Simulation summary

| crystal | space group | method | remark | result |
|---|---|---|---|---|
| Sc$_6$AlInN$_8$ | Cm, #8 | PET-MAD-S 1.6 (machine-learned potential) | - | VRH shear modulus G 151.7 GPa; Hill Young's modulus E$_H$ 363.7 GPa; highest zone-center phonon frequency of the computed cell 694.7 cm-1; ΔH$_{mix}$ relative to Sc$_3$InN$_4$ (C2/m) and Sc$_3$AlN$_4$ (C2/m) -0.584 meV per atom; polycrystalline Poisson's ratio ν (Hill average) 0.199; longitudinal acoustic velocity (polycrystalline average) 9.073 km s⁻¹ |
| Sr$_2$InAl$_7$ | C222, #21 | PET-OMat-S (machine-learned potential) | - | VRH shear modulus G 21.95 GPa; Hill Young's modulus E$_H$ 57.59 GPa; polycrystalline Poisson's ratio ν (Hill average) 0.312 |
| GaAlPSb | R3m, #160 | PET-MAD-S 1.6+D3(BJ) (machine-learned potential) | - | VRH shear modulus G 35.94 GPa; Hill Young's modulus E$_H$ 91.19 GPa; second-order elastic constant C$_{11}$ 117.5 GPa; second-order elastic constant C$_{12}$ 41.00 GPa; second-order elastic constant C$_{13}$ 34.23 GPa; second-order elastic constant C$_{33}$ 138.3 GPa |
| SrCaF4 | P4/mmm | SevenNet-0 (machine-learned potential) | - | VRH shear modulus G 32.60 GPa; Hill Young's modulus E$_H$ 84.82 GPa; second-order elastic constant C$_{11}$ 112.0 GPa; second-order elastic constant C$_{12}$ 56.14 GPa; second-order elastic constant C$_{13}$ 42.11 GPa; second-order elastic constant C$_{33}$ 135.4 GPa |
| Sc$_3$InN$_4$ | Cmmm, #65 | DFT-PBE | - | VRH shear modulus G 127.0 GPa; Hill Young's modulus E$_H$ 311.0 GPa |
| TaNbP$_2$ | Pc, #7 | DFT-PBEsol | doubtful | VRH shear modulus G 117.4 GPa; Hill Young's modulus E$_H$ 297.1 GPa; polycrystalline Poisson's ratio ν (Hill average) 0.265; longitudinal acoustic velocity (polycrystalline average) 6.396 km s⁻¹; polycrystalline shear wave velocity 3.615 km s⁻¹; Debye temperature Θ$_D$ from the average sound velocity 479.9 K |
| In3Se2S | Cm | PET-OMAD-S+D3(BJ) (machine-learned potential) | - | VRH shear modulus G 18.78 GPa; Hill Young's modulus E$_H$ 47.83 GPa; polycrystalline Poisson's ratio ν (Hill average) 0.274 |
| Hf$_2$Zr$_3$N$_5$ | C2/m, #12 | MACE-MPA-0 (machine-learned potential) | - | VRH shear modulus G 130.4 GPa; Hill Young's modulus E$_H$ 335.2 GPa; polycrystalline Poisson's ratio ν (Hill average) 0.285; longitudinal acoustic velocity (polycrystalline average) 6.694 km s⁻¹; polycrystalline shear wave velocity 3.668 km s⁻¹; Debye temperature Θ$_D$ from the average sound velocity 531.7 K |